Simulation summary

PBEsol ΔSCF on HSE06 geometries run on a-Al2O3/a-InGaZn4O7 stack, Al atom (bonded to 4 O at 1.71 to 1.83 Å; 2.0 Å into the amorphous Al2O3 from the interface) in a stack (remark: atoms' shifts narrowly missed their lab check; one small model of the interface; the frozen core made Al's shifts 12% off in test molecules) finished: E_B − ⟨E_B⟩ for Al 2p (average taken inside the amorphous Al2O3) = -0.29 eV, initial-state Al 2p core-level shift with respect to the average line position inside the a-Al2O3 = -0.19 eV, screening contribution to the Al 2p binding energy shift relative to the average in the amorphous Al2O3 interior = -0.10 eV
HSE06 ΔSCF run on Al2O3 film on the Al0.25Ga0.75N(0001) substrate, Al atom (bonded to 4 O at 1.74 to 1.79 Å; 2.2 Å from the defect's centre; 4.8 Å into the amorphous Al2O3 from the interface at the Ga face (0001) of Al0.25Ga0.75N) at an O vacancy (charge +2; 3.9 Å into the amorphous Al2O3 from the interface at the N face (000-1) of Al0.25Ga0.75N) in a stack (remark: atoms' shifts narrowly missed their lab check; one small model of the interface; the glass has partly ordered; includes a wider rearrangement of the stack; atoms move off their sites; the frozen core made Al's shifts 12% off in test molecules) finished: Al 2p core-level shift (CLS) referenced to the same atom in the defect-free cell = 0.90 eV
r2SCAN ΔSCF on HSE06 geometries run on a-Al2O3/a-In3GaZn2O8 stack, Al atom (bonded to 4 O at 1.77 to 2.04 Å and 1 N at 2.00 Å; bonded to the added N; 0.3 Å into the amorphous In3GaZn2O8 from the interface) at an O vacancy with added NH (charge 0; 1.1 Å into the amorphous In3GaZn2O8 from the interface) in a stack (remark: atoms' shifts narrowly missed their lab check; one small model of the interface; the frozen core made Al's shifts 12% off in test molecules; includes this model's interface dipole) finished: Al 2p BE shift (reference: mean peak position inside the amorphous Al2O3, defect absent) = -0.57 eV
r2SCAN ΔSCF run on diamond cubic elemental silicon [Fd-3m], nearest-neighbor Al_Si–Bi_Si pair, charge 0, atom: Al with 3 Si at 2.39 Å and 1 Bi at 2.66 Å, part of the defect (remark: such values missed their lab check, which had only other elements; one k-point can split like atoms by about 0.3 eV) finished: Al 2p core-level shift with respect to Al_Si in the -1 charge state = 0.69 eV, initial-state contribution to the Al 2p core-level shift relative to substitutional Al on the Si site in charge state -1 = 0.71 eV, final-state contribution to the Al 2p core-level shift relative to Al on the Si site in charge state -1 = -0.02 eV
PBEsol ΔSCF on HSE06 geometries run on a-ZrO2/a-Al2O3 stack, Al atom (bonded to 5 O at 1.81 to 1.98 Å; 5.6 Å into the amorphous Al2O3 from the interface) in a stack (remark: atoms' shifts narrowly missed their lab check; one small model of the interface; the frozen core made Al's shifts 12% off in test molecules) finished: E_B − ⟨E_B⟩ for Al 2p (average taken inside the amorphous Al2O3) = -0.14 eV, initial-state Al 2p core-level shift with respect to the average line position inside the a-Al2O3 = -0.06 eV, screening contribution to the Al 2p binding energy shift relative to the average in the amorphous Al2O3 interior = -0.08 eV
r2SCAN ΔSCF on HSE06 geometries run on amorphous HfO2 on amorphous Al2O3, Al atom (bonded to 5 O at 1.82 to 1.97 Å; 1.6 Å from the defect's centre; 0.1 Å into the amorphous HfO2 from the interface) at an O vacancy (charge +1; spin moment 1 μB; 1.7 Å into the amorphous HfO2 from the interface) in a stack (remark: atoms' shifts narrowly missed their lab check; one small model of the interface; the mean of any spin-split line; includes a wider rearrangement of the stack; the carrier is trapped on other atoms nearby; the frozen core made Al's shifts 12% off in test molecules; the band offset between the layers probably has the wrong sign) finished: Al 2p BE shift (reference: mean peak position inside the amorphous Al2O3, defect absent) = 0.45 eV
PBEsol ΔSCF on r2SCAN geometries run on 2H-aluminium nitride, nearest-neighbor Ge_Al–H_i pair, charge 0, atom: Al with 1 H at 1.80 Å and 4 N at 1.90 to 1.95 Å, 1.8 Å from the defect (remark: such values missed their lab check, which had only other elements) finished: Al 2p BE shift vs. pristine crystal = -0.05 eV
HSE06 ΔSCF run on a-Al2O3/β-Ga2O3(-201), Al atom (bonded to 4 O at 1.74 to 1.77 Å; 4.8 Å into the amorphous Al2O3 from the interface) in a stack (remark: atoms' shifts narrowly missed their lab check; one small model of the interface; the glass has partly ordered; the frozen core made Al's shifts 12% off in test molecules) finished: E_B − ⟨E_B⟩ for Al 2p (average taken inside the amorphous Al2O3) = -0.34 eV
PBEsol ΔSCF on r2SCAN geometries run on indium gallium zinc oxide (InGaZnO4) [P2/m], nearest-neighbor Al_Ga–Al_Zn pair, Ga and Zn ordered in rows, charge +1, atom: Al with 5 O at 1.82 to 2.06 Å, part of the defect (remark: such values missed their lab check, which had only other elements) finished: Al 2p core-level shift with respect to Al_Ga in the 0 charge state = 0.45 eV
r2SCAN ΔSCF run on diamond-cubic germanium [Fd-3m], nearest-neighbor Al_Ge–F_i pair, at the measured lattice, charge -2, atom: Al with 1 F at 1.80 Å and 4 Ge at 2.45 to 2.58 Å, part of the defect (remark: such values missed their lab check, which had only other elements; one k-point can split like atoms by about 0.3 eV) finished: Al 2p core-level shift with respect to Al_Ge in the -1 charge state = -0.03 eV, initial-state contribution to the Al 2p core-level shift relative to substitutional Al on the Ge site in charge state -1 = -0.19 eV, final-state contribution to the Al 2p core-level shift relative to Al on the Ge site in charge state -1 = 0.16 eV
PBEsol ΔSCF on r2SCAN geometries run on corundum (aluminum(III) oxide), point defect Nb_Al, charge +2, atom: Al with 6 O at 1.81 to 2.06 Å, 2.8 Å from the defect (remark: such values missed their lab check, which had only other elements) finished: Al 2p BE shift vs. pristine crystal = 0.99 eV
PBEsol ΔSCF on HSE06 geometries run on Al2O3 on (001) germanium, Al atom (bonded to 4 O at 1.69 to 1.84 Å; 1.6 Å into the amorphous Al2O3 from the interface) in a stack (remark: atoms' shifts narrowly missed their lab check; one small model of the interface; the frozen core made Al's shifts 12% off in test molecules) finished: E_B − ⟨E_B⟩ for Al 2p (average taken inside the amorphous Al2O3) = -0.61 eV, initial-state Al 2p core-level shift with respect to the average line position inside the a-Al2O3 = -0.30 eV, screening contribution to the Al 2p binding energy shift relative to the average in the amorphous Al2O3 interior = -0.31 eV
r2SCAN ΔSCF run on TiN(001)/a-Al2O3/TiN(001) MIM structure with 5.2 added oxygen atoms per nm², Al atom (bonded to 1 H at 1.68 Å and 3 O at 1.74 to 1.80 Å; bonded to the added H; 2.8 Å into the amorphous Al2O3 from the electrode's outer plane) at H on O's site (1.8 Å into the amorphous Al2O3 from the electrode's outer plane) in a stack (remark: atoms' shifts narrowly missed their lab check; one small model of the interface; the stack has a lower, rebuilt form; the frozen core made Al's shifts 12% off in test molecules) finished: Al 2p core-level shift (CLS) referenced to the same atom in the defect-free cell = 0.08 eV
HSE06 ΔSCF run on amorphous Al2O3 on amorphous SiO2, Al atom (bonded to 5 O at 1.70 to 2.14 Å; 0.1 Å into the amorphous Al2O3 from the interface) in a stack (remark: atoms' shifts narrowly missed their lab check; one small model of the interface; the frozen core made Al's shifts 12% off in test molecules) finished: E_B − ⟨E_B⟩ for Al 2p (average taken inside the amorphous Al2O3) = 0.36 eV
PBEsol ΔSCF on r2SCAN geometries run on B3 aluminium arsenide, point defect O_As, charge +1, atom: Al with 1 O at 1.93 Å and 3 As at 2.45 to 2.52 Å, 1.9 Å from the defect (remark: such values missed their lab check, which had only other elements) finished: Al 2p BE shift vs. pristine crystal = 1.10 eV
r2SCAN ΔSCF run on rhombohedral perovskite lanthanum aluminium oxide, point defect V_O, charge +2, atom: Al with 5 O at 1.77 to 1.86 Å, 2.1 Å from the defect (remark: such values missed their lab check, which had only other elements) finished: Al 2p BE shift vs. pristine crystal = 0.26 eV, initial-state Al 2p binding-energy shift with respect to the pristine crystal = 0.28 eV, screening contribution to the Al 2p binding-energy shift with respect to the pristine crystal = -0.02 eV